DFT results

[r2SCAN+U] NiO4Sr3 (No. 12), spin polarisation off: E_f = -2.55 eV per atom
[PBEsol] Cr23C6-type B6Ni23 (remark: the magnetic order is undecided): site magnetic moment (max.) = 0.34 μ_B, net magnetization = 0.07 T, absolute value of the spin polarization at E_F = 30 %, lowest energy among non-FM spin configurations, referenced to FM = 2 meV per magnetic atom
[r2SCAN] AlBCoCrSe6 (No. 146): density = 5.44 g/cm3, energy above the lowest-energy combination of other phases = 86 meV/atom, atomisation energy per atom = 3.85 eV per atom, N(E_F) = 0.28 per eV per atom
[r2SCAN] AuBaInO4 (No. 14): V/N = 16.0 Å³ per atom
[r2SCAN+U] HfMnN2 (No. 156): magnetisation μ₀M with spins free to rotate = 0.00 T, energy of the FM state above the lowest magnetic order (collinear or noncollinear) = 233 meV per magnetic atom
[r2SCAN] PtAlNbO6 (Pna21): V/N = 11.5 Å³ per atom
[PBEsol] Zr3V3C (Fd-3m): bulk elastic modulus = 160 GPa
[r2SCAN] Al3N5NiSi (No. 55): computed bandgap = 0.00 eV
[r2SCAN] BaMnSb2 (No. 139), (105) slab: work function Φ = 3.32 eV
[r2SCAN+U] BaGa4O7 (No. 31), spin polarisation off: V/N = 14.3 Å³ per atom
[r2SCAN+rVV10] As3MoNi3 (No. 25): E_f = -0.28 eV per atom
[r2SCAN] Al2Au2Zr (No. 23): E_f = -0.48 eV per atom